DFT results

Q: What does r²SCAN give for orthorhombic NbRu4Al3 [Pmmm, no. 47]?
A: The bulk modulus is 229 GPa.

Task: estimate the r²SCAN result for triclinic AgMg2WO6 [P1, no. 1].
Answer: bulk modulus 131 GPa

Q: What does r²SCAN give for orthorhombic Cu2GeSe3 [Imm2]?
A: The bulk modulus is 68 GPa.

Task: estimate the r²SCAN result for monoclinic Ca2Mg3Pd2 [C2/m, no. 12].
Answer: bulk modulus 50 GPa